[r2SCAN] Y9In3N2 (P-3m1): average partial charge on yttrium by Bader partitioning = 1.34 e, average partial charge on indium by Bader partitioning = -2.40 e, average partial charge on nitrogen by Bader partitioning = -2.11 e
[r2SCAN] La5Ir2Pt (Cmcm): average partial charge on lanthanum by Bader partitioning = 1.22 e, average partial charge on iridium by Bader partitioning = -2.10 e, average partial charge on platinum by Bader partitioning = -1.93 e
[r2SCAN+rVV10] C10H10Br2HgN6O2 (P-1): average partial charge on mercury by Bader partitioning = 0.80 e, average partial charge on carbon by Bader partitioning = 0.77 e, average partial charge on oxygen by Bader partitioning = -1.25 e, average partial charge on nitrogen by Bader partitioning = -1.30 e, average partial charge on hydrogen by Bader partitioning = 0.27 e, average partial charge on bromine by Bader partitioning = -0.44 e
[r2SCAN] Ti4MoRh3 (I4/mmm): average partial charge on titanium by Bader partitioning = 1.38 e, average partial charge on molybdenum by Bader partitioning = -0.88 e, average partial charge on rhodium by Bader partitioning = -1.55 e
[r2SCAN] B1 holmium arsenide: average partial charge on holmium by Bader partitioning = 1.74 e, average partial charge on arsenic by Bader partitioning = -1.74 e
[r2SCAN] TiPtAl (P6_3/mmc): average partial charge on titanium by Bader partitioning = 1.40 e, average partial charge on platinum by Bader partitioning = -3.16 e, average partial charge on aluminum by Bader partitioning = 1.76 e
[r2SCAN] RbPbPO4 (P2_1/m): average partial charge on rubidium by Bader partitioning = 0.89 e, average partial charge on lead by Bader partitioning = 1.42 e, average partial charge on phosphorus by Bader partitioning = 3.84 e, average partial charge on oxygen by Bader partitioning = -1.54 e
[r2SCAN] Ir2CoGa (P4/mmm): average partial charge on iridium by Bader partitioning = -0.75 e, average partial charge on cobalt by Bader partitioning = 0.61 e, average partial charge on gallium by Bader partitioning = 0.88 e
[r2SCAN] BaZnAl (P-6m2): average partial charge on barium by Bader partitioning = 1.19 e, average partial charge on zinc by Bader partitioning = -1.19 e, average partial charge on aluminum by Bader partitioning = -0.01 e
[r2SCAN+U+rVV10] Rb3Ag2NiCl9 (P-3m1): average partial charge on rubidium by Bader partitioning = 0.88 e, average partial charge on silver by Bader partitioning = 0.83 e, average partial charge on nickel by Bader partitioning = 1.16 e, average partial charge on chlorine by Bader partitioning = -0.61 e
[r2SCAN] Mg2ScTaO6 (R3): average partial charge on magnesium by Bader partitioning = 1.76 e, average partial charge on scandium by Bader partitioning = 2.11 e, average partial charge on tantalum by Bader partitioning = 3.01 e, average partial charge on oxygen by Bader partitioning = -1.44 e
[r2SCAN] BaIr4Ge6 (I-42m): average partial charge on barium by Bader partitioning = 1.24 e, average partial charge on iridium by Bader partitioning = -0.83 e, average partial charge on germanium by Bader partitioning = 0.35 e
[r2SCAN+rVV10] Fr2Pa2S5 (Cmce): average partial charge on francium by Bader partitioning = 0.80 e, average partial charge on protactinium by Bader partitioning = 2.17 e, average partial charge on sulfur by Bader partitioning = -1.19 e
[r2SCAN] La2AgZn7 (P-4m2): average partial charge on lanthanum by Bader partitioning = 1.51 e, average partial charge on silver by Bader partitioning = -0.60 e, average partial charge on zinc by Bader partitioning = -0.35 e
[r2SCAN] Y4Ni3Au (Pmm2): average partial charge on yttrium by Bader partitioning = 1.55 e, average partial charge on nickel by Bader partitioning = -1.45 e, average partial charge on gold by Bader partitioning = -1.82 e
[r2SCAN+U] AgMnVCl6 (P-31c): average partial charge on silver by Bader partitioning = 0.68 e, average partial charge on manganese by Bader partitioning = 1.46 e, average partial charge on vanadium by Bader partitioning = 1.79 e, average partial charge on chlorine by Bader partitioning = -0.65 e